Simulation summary

* Lu-substituted wurtzite AlN (16.7% cation-site substitution), (0001) film at +3% biaxial strain, one quasi-random Al40Lu8N48 cell, lowest unconstrained path found for polarization reversal in 48 formula units: HSE06 on r²SCAN+rVV10 geometries (remark: not checked against measurements) switching barrier 59.4 meV per formula unit
* La-substituted wurtzite AlN (16.7% cation-site substitution), (0001) film at -2% biaxial strain, one quasi-random Al40La8N48 cell, uniform polarization reversal through the layered hexagonal structure: r2SCAN (remark: not checked against measurements) switching barrier 469.5 meV per formula unit, energy of the reversed state relative to the start, with the dopants left in place 11.1 meV per formula unit, spontaneous polarization (half the charge switched along c) 130.7 μC/cm²
* Zn-Si co-doped wurtzite GaN with 12.5% Zn and 12.5% Si on the cation sites, stress-free, one quasi-random Ga36Zn6Si6N48 cell, uniform polarization reversal through the layered hexagonal structure: PBEsol (remark: not checked against measurements) switching barrier 433.0 meV per formula unit, energy of the reversed state relative to the start, with the dopants left in place 1.0 meV per formula unit, spontaneous polarization (half the charge switched along c) 136.1 μC/cm²
* polar orthorhombic (Pca21) HfO$_2$ with Ti on 6.25% of the cation sites, (111) film at +3% biaxial strain, one quasi-random Hf30Ti2O64 cell, uniform polarization reversal with oxygen crossing the cation planes, through Pbcm: r²SCAN+rVV10 (remark: not checked against measurements) switching barrier 189.5 meV per formula unit, energy of the reversed state relative to the start, with the dopants left in place 6.9 meV per formula unit, spontaneous polarization (half the charge switched along c) 79.9 μC/cm², spontaneous polarization (normal to the film) 45.2 μC/cm²
* wurtzite ZnO, (0001) film at -1% biaxial strain, lowest unconstrained path found for polarization reversal in 48 formula units: LDA (remark: not checked against measurements) switching barrier 74.6 meV per formula unit
* polar orthorhombic (Pca21) ZrO2, (001) film at -3% biaxial strain, uniform polarization reversal with oxygen crossing the cation planes, through Pbcm: HSE06 on r²SCAN+rVV10 geometries (remark: not checked against measurements) switching barrier 139.8 meV per formula unit
* Hf$_{0.5}$Zr$_{0.5}$O$_2$ (polar orthorhombic Pca2₁) doped with Er on 12.5% of the cation sublattice and charge-balanced by vacancies on 3.12% of O sites, stress-free, one quasi-random Hf14Zr14Er4O62 cell, uniform polarization reversal with oxygen crossing the cation planes, through Pbcm: r2SCAN (remark: not checked against measurements) switching barrier 176.0 meV per formula unit, energy of the reversed state relative to the start, with the dopants left in place 21.4 meV per formula unit, spontaneous polarization (half the charge switched along c) 70.7 μC/cm²
* polar orthorhombic (Pca21) Hf$_{0.5}$Zr$_{0.5}$O$_2$ with Ga on 3.12% of the cation sites and Ta on 3.12% of the cation sites, stress-free, one quasi-random Hf15Zr15GaTaO64 cell, uniform polarization reversal with the polar and spacer layers swapping roles: PBEsol (remark: not checked against measurements; another path to the same state is lower) switching barrier 76.4 meV per formula unit
* Hf$_{0.5}$Zr$_{0.5}$O$_2$ (polar orthorhombic Pca2₁) doped with Fe on 6.25% of the cation sublattice and charge-balanced by vacancies on 1.56% of O sites, stress-free, one quasi-random Hf15Zr15Fe2O63 cell, uniform polarization reversal with oxygen crossing the cation planes, through Pbcm: r²SCAN+rVV10 (remark: not checked against measurements) switching barrier 134.7 meV per formula unit, energy of the reversed state relative to the start, with the dopants left in place 4.3 meV per formula unit, spontaneous polarization (half the charge switched along c) 68.2 μC/cm²
* polar orthorhombic (Pca21) ZrO$_2$ with Ce on 6.25% of the cation sites, (111) film at -3% biaxial strain, one quasi-random Zr30Ce2O64 cell, lowest unconstrained path found for polarization reversal in 32 formula units: PBEsol (remark: not checked against measurements; the path passes a structure below both polar states) switching barrier 3.4 meV per formula unit
* ZrO$_2$ (polar orthorhombic Pca2₁) doped with Y on 6.25% of the cation sublattice and charge-balanced by vacancies on 1.56% of O sites, (001) film at +1% biaxial strain, one quasi-random Zr30Y2O63 cell, uniform polarization reversal with the polar and spacer layers swapping roles: r2SCAN (remark: not checked against measurements) switching barrier 28.3 meV per formula unit, energy of the reversed state relative to the start, with the dopants left in place 12.3 meV per formula unit, spontaneous polarization (half the charge switched along c) 41.9 μC/cm²
* polar orthorhombic (Pca21) ZrO$_2$ with Gd on 6.25% of the cation sites and Ta on 6.25% of the cation sites, stress-free, one quasi-random Zr28Gd2Ta2O64 cell, uniform polarization reversal with oxygen crossing the cation planes, through Pbcm: r2SCAN (remark: not checked against measurements) switching barrier 136.0 meV per formula unit, energy of the reversed state relative to the start, with the dopants left in place 0.0 meV per formula unit, spontaneous polarization (half the charge switched along c) 68.1 μC/cm²
* wurtzite GaN with Lu on 16.7% of the cation sites, (0001) film at -2% biaxial strain, one quasi-random Ga40Lu8N48 cell, lowest unconstrained path found for polarization reversal in 48 formula units: r2SCAN (remark: not checked against measurements) switching barrier 99.9 meV per formula unit
* polar orthorhombic (Pca21) Hf$_{0.5}$Zr$_{0.5}$O$_2$ with Ca on 6.25% of the cation sites and W on 6.25% of the cation sites, stress-free, one quasi-random Hf14Zr14Ca2W2O64 cell, uniform polarization reversal with the polar and spacer layers swapping roles: LDA (remark: not checked against measurements) switching barrier 38.9 meV per formula unit, energy of the reversed state relative to the start, with the dopants left in place -3.8 meV per formula unit, spontaneous polarization (half the charge switched along c) 56.2 μC/cm²
* polar orthorhombic (Pca21) ZrO$_2$ with Ti on 6.25% of the cation sites, (111) film at +2% biaxial strain, one quasi-random Zr30Ti2O64 cell, uniform polarization reversal with the polar and spacer layers swapping roles: r2SCAN (remark: not checked against measurements) switching barrier 17.0 meV per formula unit, energy of the reversed state relative to the start, with the dopants left in place 0.0 meV per formula unit, spontaneous polarization (half the charge switched along c) 39.2 μC/cm²
* polar Pca2₁ orthorhombic Hf$_{0.25}$Zr$_{0.75}$O$_2$, stress-free, one quasi-random Zr24Hf8O64 cell, uniform polarization reversal through the tetragonal structure: r2SCAN (remark: not checked against measurements) switching barrier 50.5 meV per formula unit, spontaneous polarization (half the charge switched along c) 51.8 μC/cm²
* HfO$_2$ (polar orthorhombic Pca2₁) doped with Mg on 3.12% of the cation sublattice and charge-balanced by vacancies on 1.56% of O sites, (001) film at +3% biaxial strain, one quasi-random Hf31MgO63 cell, lowest unconstrained path found for polarization reversal in 32 formula units: LDA (remark: not checked against measurements; the path passes a structure below both polar states; its saddle is one of uniform reversal) switching barrier 12.3 meV per formula unit
* polar orthorhombic (Pca21) Hf0.5Zr0.5O2 with Ba on 3.12% of the cation sites and compensating vacancies on 1.56% of the O sites, stress-free, one quasi-random Zr16Hf15BaO63 cell, lowest unconstrained path found for polarization reversal in 32 formula units: HSE06 on r²SCAN+rVV10 geometries (remark: not checked against measurements) switching barrier 62.1 meV per formula unit
* Zn-W co-doped wurtzite AlN with 25% Zn and 8.33% W on the cation sites, stress-free, one quasi-random Al32Zn12W4N48 cell, lowest unconstrained path found for polarization reversal in 48 formula units: HSE06 on r²SCAN+rVV10 geometries (remark: not checked against measurements) switching barrier 81.2 meV per formula unit
* polar orthorhombic (Pca21) HfO$_2$ with Si on 6.25% of the cation sites, stress-free, one quasi-random Hf30Si2O64 cell, lowest unconstrained path found for polarization reversal in 32 formula units: PBEsol (remark: not checked against measurements; the path passes a structure below both polar states) switching barrier 17.1 meV per formula unit
* wurtzite Al0.67Sc0.33N with La on 16.7% of the cation sites, (0001) film at -3% biaxial strain, one quasi-random Al24Sc16La8N48 cell, uniform polarization reversal through the layered hexagonal structure: PBEsol (remark: not checked against measurements) switching barrier 347.5 meV per formula unit, energy of the reversed state relative to the start, with the dopants left in place 1.2 meV per formula unit, spontaneous polarization (half the charge switched along c) 111.8 μC/cm²
* Lu-substituted wurtzite AlN (33.3% cation-site substitution), (0001) film at +3% biaxial strain, one quasi-random Al32Lu16N48 cell, uniform polarization reversal through the layered hexagonal structure: PBEsol (remark: not checked against measurements) switching barrier 121.9 meV per formula unit, energy of the reversed state relative to the start, with the dopants left in place 1.4 meV per formula unit, spontaneous polarization (half the charge switched along c) 87.4 μC/cm²
* polar o-phase ZrO$_2$ with Si on 6.25% of cation sites, the dopants occupying neighbouring cation planes one after another, perpendicular to the Pca2_1 c axis, stress-free, Zr30Si2O64 cell, uniform polarization reversal with oxygen crossing the cation planes, through Pbcm: HSE06 on r²SCAN+rVV10 geometries (remark: not checked against measurements) switching barrier 181.7 meV per formula unit
* aluminum- and cerium-doped Pca2_1 HfO$_2$ with the two dopants on 6.25% and 3.12% of the cation sites respectively and 1.56% of the O sites vacant for charge compensation, stress-free, one quasi-random Hf29Al2CeO63 cell, lowest unconstrained path found for polarization reversal in 32 formula units: r2SCAN (remark: not checked against measurements) switching barrier 36.4 meV per formula unit